Simulation summary

bare Si(100)-p(2×2) surface with asymmetric dimers, one impact of a neutral 25 eV Cl atom, incident perpendicular to a 0 K slab, targeted 0.1 Å from the uppermost Si atom, undeflected path passing 0.10 Å from a top Si atom and 1.82 Å from one 1.4 Å below the top by RPBE on r2SCAN geometries (remark: not checked against measurements; one trajectory, not a mean) => lasting energy change (of the relaxed slab holding the Cl and whatever left it, at rest, over the untouched slab and the free projectile) 3.19 eV